DFT results

r2SCAN+rVV10 predicts that Rb2TlP7 (P1) has a calculated least direct gap of 2.22 eV. HSE predicts that ZrSn2O6 (Pbcn) has a calculated least direct gap of 4.33 eV and a calculated band gap with spin-orbit coupling of 4.33 eV. HSE gives YbTa2O6 (Pnma) a calculated least direct gap of 0.93 eV. HSE predicts that Sr3Nb4O8Te (P21/m) has a calculated least direct gap of 1.86 eV. HSE predicts that Ag2ZnO2 (P4_12_12) has a calculated least direct gap of 1.31 eV. HSE predicts that zinc-blende Ge0.5Si0.5 (F-43m) has a calculated least direct gap of 2.54 eV. HSE gives Li3Sc2Ni2Zn3Sb5 (Imm2) a calculated least direct gap of 0.54 eV. HSE gives K2S2O6 (P321) a calculated least direct gap of 7.04 eV. r2SCANh gives ordered CdSn0.5Si0.5P2 (I-4) a calculated least direct gap of 2.11 eV, a calculated band gap with spin-orbit coupling of 2.10 eV, a density of 4.44 g/cm³ and an energy above competing phases of 4 meV/atom. HSE gives Ba2SiSb4 (I-42d) a calculated least direct gap of 0.62 eV. HSE predicts that KFeS2 (Pbca) has a calculated least direct gap of 2.59 eV. HSE gives LaMoN3 (R3c) a calculated least direct gap of 2.33 eV.